DFT results

formula  space group  system  functional  remark  result
individual Mo adatom on Cu(100) in the presence of 0.25 ML of coadsorbed I  -  -  r²SCAN+rVV10  the added element's arrangement is assumed  shortest distance to an Cu atom at the transition state of the lowest-barrier hop 2.49 Å; zTS − z_top(clean) for the lowest-barrier hop 0.10 Å; Bader charge at the transition state for the most favourable hop 0.68 e; magnitude of the adatom's Hirshfeld spin moment at the transition state of the lowest-barrier hop 3.60 μ_B
CuAu-type MgIn  -  single-crystalline, specularity parameter p = 0, average over crystal orientations  r²SCAN + a Boltzmann size-effect model  not checked against measurements; its bulk resistivity comes from a calculation that missed its lab check  295 K resistivity of a square nanowire, 5 nm × 5 nm cross-section 22.1 micro-ohm cm; 295 K resistivity of a square nanowire, 10 nm × 10 nm cross-section 13.7 micro-ohm cm; 295 K resistivity of a square nanowire, 20 nm × 20 nm cross-section 9.40 micro-ohm cm; 295 K resistivity of a square nanowire, 50 nm × 50 nm cross-section 6.86 micro-ohm cm
low-density amorphous structure of InGaZnO₄ at 5.53 grams per cubic centimetre  -  Ga atom (bonded to 4 O; 2.90 Å from the defect) at interstitial H (charge -1; as a hydroxyl; nearest metals Zn at 2.4 Å, In at 2.5 Å, In at 2.5 Å, In at 2.6 Å and Ga at 2.9 Å)  LAK on r²SCAN geometries  such values missed their lab check; a learned potential made the glass; it may ionize in a larger cell; metals trap two of the electrons, and in HSE06 such forms are almost never as stable as charge +1  ⁷¹Ga quadrupolar coupling constant C_Q -26.3 MHz
F/a-SiO₂ at 4.1 F atoms nm⁻²  -  O atom (in Cl3MoO; bonded to Mo) of reacted MoOCl4 (split into Cl3MoO (on O) and Cl (on Si)), adsorbed at a surface density of 0.69 × 10¹⁴ per cm²  r²SCAN+rVV10  one small patch, and a learned potential made the glass; the surface is metastable, as it has a lower form; other products may be lower  interatomic distance between bonded O and Mo atoms 1.65 Å; vertical distance above the highest heavy atom of the adsorbate-free surface 2.4 Å
MgO:Sr (rock salt, 2 Sr_Mg in 16 f.u.)  -  one quasi-random cell, stress-free, space group Fmmm  PBEsol  not checked against measurements  calculated electronic band gap 3.95 eV
O-deficient site (V_O) with added F close to the a-HfO₂/a-In₃GaZn₂O₈ interface  -  5.1 angstroms inside the HfO₂ (amorphous) from interface 1  r2SCAN  one site in one model; the defect moves or rebonds away from this site; a lower structure may be missing; not checked against measurements  energy released on binding a free F atom, with the Fermi level at the valence-band maximum of amorphous In₃GaZn₂O₈ 4.29 eV; energy gain on capture of a free F atom (positive if bound), Fermi level at the centre of the a-In₃GaZn₂O₈ gap 4.88 eV; binding energy of F relative to a free F atom (positive if bound), Fermi level at the CBM of amorphous In₃GaZn₂O₈ 5.48 eV
amorphous Si3N4 with 4.3 NH2 and 4.3 NH per nm²  -  MoO2Cl2 adsorbed on a full inhibitor layer of dichlorodimethylsilane (bound by SiMe2Cl2 + H* → SiC2H6Cl* + HCl; 2.6 per nm²), less one molecule per cell,, 1.16 nm² cell  transition-state theory on r²SCAN+rVV10  not checked against measurements; one patch of a glass that a learned potential made; the slab has a lower form; with estimated vibrations  Arrhenius activation energy for molecular desorption (400 °C) 1.13 eV; log10 of the prefactor of molecular desorption in s⁻¹ at 400 °C 17.3; log10 of the rate coefficient for molecular desorption in s⁻¹ at 250 °C 6.3; log10 of the rate coefficient for molecular desorption in s⁻¹ at 400 °C 8.8; log10 of the rate coefficient for molecular desorption in s⁻¹ at 550 °C 10.3
ε-Ti₂N  P4₂/mnm  single-crystalline, (101) top surface, in-plane current with I ⟂ [010], specularity parameter p = 0 at all surfaces  r²SCAN + a Boltzmann size-effect model  not checked against measurements; its bulk resistivity comes from a calculation that missed its lab check  ρ_film (5 nm, 295 K) 51.9 micro-ohm cm; ρ_film (10 nm, 295 K) 41.1 micro-ohm cm; ρ_film (20 nm, 295 K) 35.6 micro-ohm cm
monoclinic (P21/c) Hf0.5Zr0.5O2 with Gd on 6.25% of the cation sites and F on 3.12% of the anion sites  -  stress-free, one quasi-random Hf15Zr15Gd2O62F2 cell  HSE06 on r²SCAN+rVV10 geometries  not checked against measurements; 4f levels left out  calculated electronic band gap (counting any defect levels) 5.47 eV
free-standing (111) slab of monoclinic (P21/c) HfO₂ with 5 cation layers  -  adsorbate density 4 H₂O/49 Å² on each face  LDA on r²SCAN+rVV10 geometries  not checked against measurements; sensitive to the arrangement of H  magnitude of the vacuum-level step across the film 0.00 eV
amorphous In-Ga-Zn oxide (In:Ga:Zn = 3:2:1)  -  H atom (neighbours In at 1.87 Å (which has 5 O), In at 2.00 Å (5 O); nearest O at 2.47 and 2.51 Å) at interstitial H (charge -1; as H on metal; nearest metals In at 1.9 Å, In at 2.0 Å, Ga at 2.8 Å, Ga at 3.0 Å and In at 3.5 Å)  r2SCAN  such values missed their lab check, which had only other elements; a learned potential made the glass; the structure isn't a minimum in HSE06; usually not the lowest form at this charge  NQCC C_Q for ²H 0.037 MHz; quadrupole asymmetry parameter η 0.75
bare molybdenum(110)  -  reaction Mo(MeCp)(CO)2(NO) → O* + C8H7MoNO2* (Mo(MeCp)(CO)2(NO) = dicarbonyl(methylcyclopentadienyl)(nitrosyl)molybdenum) at a full inhibitor layer of acetylacetone (enol) (bound by Hacac → C5H7O2* + ½ H2; 3.3 per nm²), lateral cell area 1.54 nm², under 10 Pa of gas  transition-state theory on optB88-vdW//r²SCAN+rVV10  not checked against measurements; a higher saddle may lie on the way; a spectator ligand has slipped on or left its metal; the inhibitors move aside, over an unknown barrier; with estimated vibrations  decadic logarithm of the reverse reaction rate constant, k in s⁻¹, at 250 °C -11.8
trigonal Te  -  Cl on a lattice site  DD-RSH-CAM  an unsure finite-size correction; a charge may not be stable; this method missed its lab check on levels  zero-phonon transition energy for hole capture by the q = 0 defect 0.28 eV; reorganization energy for hole capture by the q = 0 defect 0.28 eV; mean phonon energy Eph for capture of a hole by the 0 charge state 9 meV; lower limit of the Huang-Rhys parameter for hole capture at q = 0 31.3; classical NMP hole-capture barrier (initial charge state 0) 0.00 eV
reaction AlCl₃(NH₃)(g) + e⁻ → AlCl₂(NH₃)⁺(g) + Cl⁻(g) + e⁻  -  -  r²SCAN-D4//ωB97X-D3(BJ)  not checked against measurements  0 K thermochemical limit for the reaction 7.91 eV
clean TiN (100) facet  -  tricarbonyl(trimethylenemethane)ruthenium adsorbed on a full inhibitor layer of pyridine (bound by pyridine → C5H4N* + ½ H2; 4.5 per nm²), lateral cell area 1.78 nm², under 10 Pa of gas  transition-state theory on rev-vdW-DF2//r²SCAN+rVV10  not checked against measurements; its electronic state is in doubt; with estimated vibrations  log10 θeq of the intact molecule at 250 °C, neglecting reactions -11.3
TiI₄ + Al(C₂H₅)₃ → Ti(C₂H₅)I₃ + Al(C₂H₅)₂I ligand-exchange transition state in the gas phase  -  step 2 of 2 along the singlet reaction coordinate  ωB97X-D3(BJ)  -  Ti–I distance (bond broken in the reaction) 2.98 Å; Ti-I Mayer bond order (bond broken by the reaction) 0.44; Al–C distance (bond broken in the reaction) 2.94 Å; Al-C Mayer bond order (bond broken by the reaction) 0.07; d(Ti–C) for the bond formed by the reaction 2.07 Å; MBO(Ti–C) for the bond formed during the reaction 1.06